First-principles data

Compound & System & Theory & Remark & ⁶⁷Zn NMR quadrupolar coupling parameter C_Q [MHz] \\
\hline
low-density amorphous InGaZnO4 (4.75 g/cm³) & Zn atom (bonded to 4 O at 1.97 to 2.02 Å), defect-free, quenched sample 3 & LAK on r²SCAN geometries & such values missed their lab check; a learned potential made the glass & 11.1 \\